First-principles data

We ran PBE+rVV10L on Ca$_2$CuFeO$_4$ in P4/mmm (under biaxial strain of +1.2% in the (001) plane) and found that its density of states N(E) averaged over approximately E$_F$ ± 0.2 eV is 0.335 states/eV per atom, its spin polarisation of the electronic states near the Fermi level is -54.24 %, its maximum local spin moment is 3.055 Bohr magnetons, its strain energy is 3.492 meV/atom and its direction-averaged in-plane stress σ$_{ip}$ (positive for tension) is 4.507 GPa.
We ran DFT (PBE) on MoMn$_2$Ni in R$\bar{3}$m and found that its mean atomic volume is 12.1 Å^3/atom.